{"formula": "AlB2LuO6", "sg": "R-3", "case": "Sn-for-Al substitution, 1 in 4", "xc": "DFT (PBEsol)", "substitution energy E_sub [eV]": 6.00}